Calculated properties

[WC] trigonal SnGe5 (P3m1): density of states within about 0.2 eV of the Fermi level = 0.058 states/eV per atom
[HSEsol+SOC] LaLi4Ag2 (I4/mmm): density of states within about 0.2 eV of the Fermi level = 0.484 states/eV per atom
[r2SCAN meta-GGA] cubic Au6InSn (Fm-3m): density of states within about 0.2 eV of the Fermi level = 0.310 states/eV per atom
[AM05] rhombohedral cesium hexabromotungstate(V) (CsWBr6) (R-3m): density of states within about 0.2 eV of the Fermi level = 1.293 states/eV per atom
[r2SCAN meta-GGA] rhombohedral Sn4MgS5 (R-3m): density of states within about 0.2 eV of the Fermi level = 0.028 states/eV per atom
[HSE06 hybrid DFT] trigonal Ni3Co4Ge2 (P-3m1): density of states within about 0.2 eV of the Fermi level = 0.186 states/eV per atom, spin polarisation near the Fermi level = 10.67 %, largest spin moment on one atom = 1.968 μB
[r2SCAN meta-GGA] orthorhombic ordered Ba0.5Ca0.5 (Pmmn): density of states within about 0.2 eV of the Fermi level = 1.246 states/eV per atom, mean Fermi velocity = 2.416 10⁵ m/s, Drude plasma energy (mean over directions) = 1.940 eV, resistivity times mean free path, ρλ (mean over directions) = 39.19 10⁻¹⁶ Ω m²
[r2SCAN meta-GGA] tetragonal RuNiIr (I4mm), using the RuNiCu cell parameters: density of states within about 0.2 eV of the Fermi level = 1.192 states/eV per atom, mean Fermi velocity = 4.127 10⁵ m/s, Drude plasma energy (mean over directions) = 7.688 eV, Drude plasma energy (in the basal plane) = 8.017 eV, Drude plasma energy (along c) = 6.984 eV, resistivity times mean free path, ρλ (mean over directions) = 4.411 10⁻¹⁶ Ω m²
[r2SCAN meta-GGA] MoPt2-type VPt2 (Immm), -1.5% biaxial strain in the (010) plane: density of states within about 0.2 eV of the Fermi level = 0.623 states/eV per atom, mean Fermi velocity = 5.188 10⁵ m/s, energy relative to the unstrained cell = 7.053 meV/atom, mean in-plane stress, positive in tension = -5.321 GPa
[r2SCAN meta-GGA] Heusler FeCo2Sn (Fm-3m): density of states within about 0.2 eV of the Fermi level = 0.145 states/eV per atom, spin polarisation near the Fermi level = 97.76 %, largest spin moment on one atom = 3.206 μB
[MS-B86bl] IrRhSn4 (P4/mmm): density of states within about 0.2 eV of the Fermi level = 0.380 states/eV per atom
[SCAN] Ni3B (R-3c): density of states within about 0.2 eV of the Fermi level = 0.413 states/eV per atom
[PBEsol+SOC] rhombohedral Ta2Fe3Mn (R-3m): density of states within about 0.2 eV of the Fermi level = 1.254 states/eV per atom, largest spin moment on one atom = 1.657 μB, largest orbital moment on one atom, in size = 0.073 μB
[SOGGA] orthorhombic NbZr3 (Pmm2), using the HfZr3 cell parameters: density of states within about 0.2 eV of the Fermi level = 1.475 states/eV per atom, mean Fermi velocity = 3.135 10⁵ m/s
[DFT-LDA] rhombohedral Nb2AuC (R-3m): density of states within about 0.2 eV of the Fermi level = 0.481 states/eV per atom, mean Fermi velocity = 4.910 10⁵ m/s
[r2SCAN meta-GGA] LaCuZn2 (R3m): density of states within about 0.2 eV of the Fermi level = 0.706 states/eV per atom, mean Fermi velocity = 4.075 10⁵ m/s, Drude plasma energy (mean over directions) = 4.584 eV, Drude plasma energy (in the basal plane) = 5.109 eV, Drude plasma energy (along c) = 3.293 eV, resistivity times mean free path, ρλ (mean over directions) = 14.02 10⁻¹⁶ Ω m²
[HISS] orthorhombic SnPb5Si2 (Amm2): density of states within about 0.2 eV of the Fermi level = 0.100 states/eV per atom
[HSE06 hybrid DFT] rhombohedral SrCu (R-3m), uniaxial [0001] strain of -2%: density of states within about 0.2 eV of the Fermi level = 0.462 states/eV per atom, mean Fermi velocity = 6.093 10⁵ m/s, energy relative to the unstrained cell = 1.199 meV/atom, uniaxial stress, positive in tension = -0.649 GPa
[LAK] MnP-type palladium monosilicide (Pnma), uniaxial [001] strain of -2.4%: density of states within about 0.2 eV of the Fermi level = 0.259 states/eV per atom
[WC] rhombohedral Cu3Se2 (R32), using the Pd3Se2 cell parameters: density of states within about 0.2 eV of the Fermi level = 0.958 states/eV per atom
[LDA+U] orthorhombic Cu2SnTe3 (Imm2): density of states within about 0.2 eV of the Fermi level = 0.113 states/eV per atom
[HSEsol] SrCuGe2Si (I4mm): density of states within about 0.2 eV of the Fermi level = 0.173 states/eV per atom
[BLYP] tetragonal Sc3PtIn2 (P4/mmm) (remark: doubtful): density of states within about 0.2 eV of the Fermi level = 0.756 states/eV per atom
[DFT-LDA] tetragonal PdNiSi2 (P4/mmm), using the PdNiGa2 cell parameters: density of states within about 0.2 eV of the Fermi level = 0.418 states/eV per atom, mean Fermi velocity = 6.461 10⁵ m/s
[MS0] NiIr7 (Fm-3m): density of states within about 0.2 eV of the Fermi level = 0.824 states/eV per atom, spin polarisation near the Fermi level = -4.14 %, largest spin moment on one atom = 1.173 μB
[HSE06 hybrid DFT] Ti2Pt2NiCuAl2 (P-4m2), -1% uniaxial strain along [001]: density of states within about 0.2 eV of the Fermi level = 0.390 states/eV per atom, energy relative to the unstrained cell = 0.344 meV/atom, uniaxial stress, positive in tension = -0.409 GPa
[vdW-DF3-opt2] hexagonal MgAgZn (P-6m2): density of states within about 0.2 eV of the Fermi level = 0.275 states/eV per atom, mean Fermi velocity = 10.69 10⁵ m/s
[r2SCAN meta-GGA] tetragonal Nb3Au2 (I4/mmm): density of states within about 0.2 eV of the Fermi level = 0.652 states/eV per atom
[HSE06 hybrid DFT] tetragonal ordered Zr0.25Ti0.75Cu (P4mm): density of states within about 0.2 eV of the Fermi level = 0.539 states/eV per atom
[WC] AgYGaSn (Pmmm), on the lattice of MgYGaSn: density of states within about 0.2 eV of the Fermi level = 0.415 states/eV per atom, mean Fermi velocity = 7.131 10⁵ m/s
[HSE06 hybrid DFT] orthorhombic PtPdAgMg (Pmmm): density of states within about 0.2 eV of the Fermi level = 0.300 states/eV per atom, mean Fermi velocity = 8.311 10⁵ m/s, shear modulus (Hill average) = 50.14 GPa, Young's modulus (Hill average) = 133.5 GPa, Poisson's ratio (Hill average) = 0.332, longitudinal speed of sound in a polycrystal = 4.189 km/s
[HSE06 hybrid DFT] orthorhombic Ti4C3Si (Pmm2): density of states within about 0.2 eV of the Fermi level = 0.193 states/eV per atom